r2SCAN with HSE06 band edges + a polaron self-interaction correction predicts that substitutional Er on the Zr site in HfZrO4 in Cmmm, No. 65 (remark: this method missed its lab check on levels) has a zero-phonon line (ZPL) for electron capture at q = 0 of 4.74 eV, a Franck–Condon shift for electron capture at charge 0 of 1.17 eV, a mean phonon energy ħω for electron capture at q = 0 of 49 meV, a lower limit on the Huang–Rhys factor for electron capture by a center of charge 0 of 24.0, a classical electron capture barrier for charge state 0 of 2.72 eV and a PL FWHM (300 K, electron capture, initial charge 0) of 0.66 eV.
r2SCAN with HSE06 band edges gives substitutional As on the O site in monoclinic ZrO2 (4e Wyckoff site with mixed coordination by zirconium (3) and oxygen (1), ⟨d⟩ = 2.21 Å over all neighbours) (remark: this method missed its lab check on levels) a zero-phonon line (ZPL) for hole capture at q = -1 of 3.34 eV, a relaxation energy for hole capture in charge state -1 of 0.95 eV, a mean phonon energy of the q → q + 1 hole-capture transition with q = -1 of 56 meV, a Huang–Rhys factor S (lower bound, hole capture, q = -1) of 17.1, a ΔEb (classical, nonradiative hole capture, q = -1) of 1.51 eV and an emission FWHM at room temperature for hole capture in charge state -1 of 0.61 eV.